Computed values

| Crystal | Space group | System | Method | Median free path (heat carriers) [nm] | Median speed (heat carriers) [km/s] | Median lifetime (heat carriers) [ps] |
|---|---|---|---|---|---|---|
| CsMnS3 | P-1, no. 2 | calculated at 300 K | r2SCAN+rVV10 | 6.4 | 1.6 | 3.9 |
| ZnIn2Te2Se2 | P1, no. 1 | calculated at 600 K | r2SCAN+rVV10 | 38 | 1.7 | 19 |